DFT results

We ran ωB97X-D3(BJ) on the gas-phase reaction Mo(CO)5 + SiH3NHSiH3 → MoH(N(SiH3)2)(CO)5 (second reactant: a molecular model of an imide bridge; surface modeled: silicon nitride) (remark: the path may end in a higher isomer of the product) and found that its zero-point contribution to the reaction enthalpy is -5.6 kJ/mol.